Calculated properties

- bare W(110) versus amorphous SiO2 with 4.1 OH per nm², initial uptake of HfCl4 after the inhibitor butyl(dimethylamino)dimethylsilane (100 Pa; a full layer wherever it stays), precursor at 10 Pa: transition-state theory on rev-vdW-DF2//r²SCAN+rVV10 (no better than guessing on published processes) (remark: this method missed its lab check on sticking probabilities; first steps on ideal surfaces, not a film's selectivity; one patch of a glass that a learned potential made; the limits are for a further step that takes 1 s or no time; the slab has a lower form; this approach missed its lab check on selectivity; uptake on SiO2 may be too high; uptake on W(110) is rough) minimum log10 ratio of the uptake rate on W(110) to that on SiO2 at 150 °C 4.0, minimum log10 ratio of the uptake rate on W(110) to that on SiO2 at 250 °C 0.6, minimum log10 ratio of the uptake rate on W(110) to that on SiO2 at 350 °C -1.7, upper limit of log10 of the uptake rate on W(110) over that on SiO2 at 150 °C 6.2, upper limit of log10 of the uptake rate on W(110) over that on SiO2 at 250 °C 5.2, upper limit of log10 of the uptake rate on W(110) over that on SiO2 at 350 °C 4.3